Q: What does r²SCAN give for Sn2RuSc (Pbam)?
A: The computed bandgap energy is 0.00 eV.